DFT results

Formula & Case & Theory & Remark & Average phonon-defect relaxation rate 1/τ at 2 THz, mass mismatch only [ns⁻¹] & Average phonon-defect relaxation rate 1/τ at 3 THz, mass mismatch only [ns⁻¹] & Average phonon-defect relaxation rate 1/τ at 4 THz, mass mismatch only [ns⁻¹] & Average phonon-defect relaxation rate 1/τ at 6 THz, mass mismatch only [ns⁻¹] & Average phonon-defect relaxation rate 1/τ at 8 THz, mass mismatch only [ns⁻¹] & Average phonon-defect relaxation rate 1/τ at 12 THz, mass mismatch only [ns⁻¹] \\
\hline
zinc blende SiC & Co on the C site (Co_C), 1E20 defects/cm3 of charge +1, Co shifted off its lattice site (interstitial-like, adjacent vacancy), phonon scattering by carriers not included & PBEsol (partly with r2SCAN force constants) + T-matrix and Boltzmann transport & the same calculation in r2SCAN missed its lab check on dopants that give free carriers; from a small supercell, whose images affect the defect strongly; rough, as a distortion around the defect is nearly unstable & 0.24 & 1.5 & 6.9 & 100 & 95 & 52 \\